Calculated properties

wurtzite GaN (P63mc), Fe on Ga's site next to interstitial H, charge 0, spin 2, about Cs symmetry, nucleus: Fe with 1 H at 1.87 Å and 3 N at 1.93 to 1.94 Å, part of the defect and with the most spin | HSE06 | net spin on the atom (in its Voronoi cell): 3.576 electrons | net s spin on the atom (in its PAW sphere): 0.015 electrons | net p spin on the atom (in its PAW sphere): 0.065 electrons | net d spin on the atom (in its PAW sphere): 3.440 electrons
a-Al2O3 (7.2 OH/nm²), reaction butanal → C4H7O* + H* (as an enolate), surface cell area 1.11 nm² | r2SCAN+rVV10 (remark: this method missed its lab check on barriers; includes a surface proton's move; one patch of a glass that a learned potential made; the slab has a lower form) | activation barrier (from the adsorbed state): 0.99 eV
model native oxide of W: a-WO3, 4.1 OH nm⁻², reaction [C4H10O3P]* + Ru(tmm)(CO)3 → [C4H10O3P]Ru(tmm)(CO)2* + CO (Ru(tmm)(CO)3 = tricarbonyl(trimethylenemethane)ruthenium) at a full inhibitor layer of butylphosphonic acid (bound by BuPO3H2 + OH* → PC4H10O3* + H2O; 1.4 per nm²), less one molecule per cell,, A = 1.46 nm², P = 10 Pa | transition-state theory on optB88-vdW//r2SCAN+rVV10 (remark: not checked against measurements; an unconfirmed saddle; one patch of a glass that a learned potential made; with estimated vibrations) | log10 of the net rate per site in s⁻¹, ignoring competing reactions (150 °C): -16.1 | log10 of the net rate per site in s⁻¹, ignoring competing reactions (250 °C): -13.2 | log10 of the net rate per site in s⁻¹, ignoring competing reactions (350 °C): -11.1
Zn-Zr co-doped wurtzite GaN with 25% Zn and 25% Zr on the cation sites, unstressed, one Ga24Zn12Zr12N48 SQS, +P to −P along the lowest unconstrained path located, 48 f.u. switched | r2SCAN+rVV10 | volume per cation site (at the transition state): 25.22 Å³ | c/a ratio (at the transition state): 1.578 | theoretical band gap (at the transition state): 1.69 eV